Calculated properties

HSE06 gives a Co_C center in diamond (C) (charge -1, spin 1, about C3v symmetry, nucleus: C with 4 C at 1.53 to 1.55 Å, 3.86 Å from the atom with the most spin, mean of 3 alike) a principal ¹³C hyperfine coupling constant of smallest magnitude of 3.98 MHz, a principal ¹³C hyperfine coupling constant of intermediate magnitude of 4.07 MHz, a ¹³C hyperfine tensor eigenvalue with the largest absolute value of 5.89 MHz and a core-polarization correction to the ¹³C Fermi-contact hyperfine coupling of -0.41 MHz. HSE06 gives Mg on Si's site next to Mg on Si's site in 4H-SiC in P63mc (4H polytype, charge -1, spin 3/2, on the hexagonal site of Si and the quasi-cubic site of Si, about C1 symmetry, nucleus: C with 3 Si at 1.82 to 1.84 Å and 1 Mg at 2.10 Å, 3.21 Å from the atom with the most spin) a principal ¹³C hyperfine coupling constant of smallest magnitude of 3.00 MHz, a principal ¹³C hyperfine coupling constant of intermediate magnitude of 4.02 MHz, a ¹³C hyperfine tensor eigenvalue with the largest absolute value of 20.9 MHz and a core-polarization correction to the ¹³C Fermi-contact hyperfine coupling of -7.09 MHz.